N interstitial at the asymmetric 70° (10 -6 -4 1)/(8 -6 -2 -9) grain boundary in hcp Ru, site ranked 67 of 130 from the most stable by a learned potential, 0.99 solute atoms per nm²
functional: RPBE
remark: not checked against measurements
energy of segregation from the most favorable bulk Ru site (negative for exothermic segregation): -0.60 eV